DFT results

| crystal | method | remark | result |
|---|---|---|---|
| GeO2, doped with 10^15.1 cm⁻³ Al, grown at 1000 °C with anion share 1 and 10^0 bar of hydrogen, annealed at 1000 °C | VASP (PBEsol with hybrid band edges) | hydrogen from H2 or its compound with the anion, whichever gives it the lower chemical potential | Fermi energy at 300 K 0.485 eV; acceptor level above the valence band maximum 0.313 eV; log10 of the compensating charge concentration in cm⁻³ 14.8; supersaturation Δμ -1.80 eV |
| lithium-doped ZnO with a dopant concentration of 10^18 cm⁻³, grown at 800 °C with anion share 0.9 and a hydrogen partial pressure of 10^−2 bar | Our DFT code (r2SCAN) | hydrogen from H2 or its compound with the anion, whichever gives it the lower chemical potential | Fermi energy at 300 K 0.177 eV; acceptor level above the valence band maximum 0.234 eV; base-10 logarithm of the equilibrium solubility in cm⁻³ 20.47; supersaturation Δμ -0.897 eV |